First-principles data

Within Boltzmann equation in r²SCAN, CaO4Y2 (Fd-3m) is found to have a share of the lattice thermal conductivity that is tunnelling between modes at 600 K by the Boltzmann equation in r2SCAN of 6.64 %, a ratio of the best direction's lattice thermal conductivity to the worst's at 600 K by the Boltzmann equation in r2SCAN of 1.00, a lattice thermal conductivity in its worst direction at 600 K by the Boltzmann equation in r2SCAN of 7.68 W/(m K), a mean width of the phonons, as a share of their frequency, at 600 K by the Boltzmann equation in r2SCAN of 2.97 % and a mean lattice thermal conductivity in r2SCAN at 600 K of 7.68 W/(m K). Within Boltzmann equation in r²SCAN, Y4Zr3O12 (P-1) is found to have a share of the lattice thermal conductivity that is tunnelling between modes at 600 K by the Boltzmann equation in r2SCAN of 24.02 %, a ratio of the best direction's lattice thermal conductivity to the worst's at 600 K by the Boltzmann equation in r2SCAN of 1.31, a lattice thermal conductivity in its worst direction at 600 K by the Boltzmann equation in r2SCAN of 3.01 W/(m K), a mean width of the phonons, as a share of their frequency, at 600 K by the Boltzmann equation in r2SCAN of 4.65 % and a mean lattice thermal conductivity in r2SCAN at 600 K of 3.44 W/(m K). SrAl4O7 (strontium dialuminate) (C2/c) was studied in Boltzmann equation in r²SCAN, where its share of the lattice thermal conductivity that is tunnelling between modes at 600 K by the Boltzmann equation in r2SCAN equals 19.00 %, its ratio of the best direction's lattice thermal conductivity to the worst's at 600 K by the Boltzmann equation in r2SCAN equals 1.55, its lattice thermal conductivity in its worst direction at 600 K by the Boltzmann equation in r2SCAN equals 3.83 W/(m K), its mean width of the phonons, as a share of their frequency, at 600 K by the Boltzmann equation in r2SCAN equals 2.40 % and its mean lattice thermal conductivity in r2SCAN at 600 K equals 4.6 W/(m K). Within Boltzmann equation in r²SCAN, GaGeO3 (P-31m) is found to have a share of the lattice thermal conductivity that is tunnelling between modes at 600 K by the Boltzmann equation in r2SCAN of 4.00 %, a ratio of the best direction's lattice thermal conductivity to the worst's at 600 K by the Boltzmann equation in r2SCAN of 1.50, a lattice thermal conductivity in its worst direction at 600 K by the Boltzmann equation in r2SCAN of 8.73 W/(m K), a mean width of the phonons, as a share of their frequency, at 600 K by the Boltzmann equation in r2SCAN of 3.00 % and a mean lattice thermal conductivity in r2SCAN at 600 K of 11.64 W/(m K). θ-aluminium oxide (C2/m) was studied in Boltzmann equation in r²SCAN, where its share of the lattice thermal conductivity that is tunnelling between modes at 600 K by the Boltzmann equation in r2SCAN equals 5.00 %, its ratio of the best direction's lattice thermal conductivity to the worst's at 600 K by the Boltzmann equation in r2SCAN equals 1.79, its lattice thermal conductivity in its worst direction at 600 K by the Boltzmann equation in r2SCAN equals 12.58 W/(m K), its mean width of the phonons, as a share of their frequency, at 600 K by the Boltzmann equation in r2SCAN equals 1.60 % and its mean lattice thermal conductivity in r2SCAN at 600 K equals 16.9 W/(m K). Within Boltzmann equation in r²SCAN, Dy2O4Sr (Fd-3m) is found to have a share of the lattice thermal conductivity that is tunnelling between modes at 600 K by the Boltzmann equation in r2SCAN of 8.05 %, a ratio of the best direction's lattice thermal conductivity to the worst's at 600 K by the Boltzmann equation in r2SCAN of 1.00, a lattice thermal conductivity in its worst direction at 600 K by the Boltzmann equation in r2SCAN of 6.08 W/(m K), a mean width of the phonons, as a share of their frequency, at 600 K by the Boltzmann equation in r2SCAN of 4.15 % and a mean lattice thermal conductivity in r2SCAN at 600 K of 6.08 W/(m K).